A surface Mo atom (bonded to 10 Mo, and to O and C of the adsorbate; 0.1 Å above the adsorbate-free surface's top heavy atom) beside the adsorbed product of the step Cu(acac)2 → Cu(acac)* + acac* on clean Mo(110) (surface coverage 0.89 nm⁻²) was studied in PBEsol ΔSCF on r2SCAN+rVV10 geometries (remark: its lab check passed, but had no case like this; the product may have lower forms), where its core-level Mo 3d5/2 binding energy (from the Fermi level, calibrated to one measured line) equals 227.89 eV and its core-level Mo 3d5/2 binding-energy shift (relative to the substrate's own line) equals 0.00 eV.